Within HSE06, the vacancy-Cl pair (V_C–Cl_C) in 4H-SiC (4H polytype, charge +2, spin 1/2, on the quasi-cubic site of C and the quasi-cubic site of C, about C1 symmetry, nucleus: C with 4 Si at 1.88 to 2.01 Å, 4.62 Å from the atom with the most spin) is found to have an isotropic ¹³C hyperfine coupling a of 42.7 MHz, an axial ¹³C hyperfine coupling b (A∥ = a + 2b) of 5.27 MHz, a net spin on the atom (in its Voronoi cell) of 0.055 electrons, a net s spin on the atom (in its PAW sphere) of 0.007 electrons and a net p spin on the atom (in its PAW sphere) of 0.030 electrons.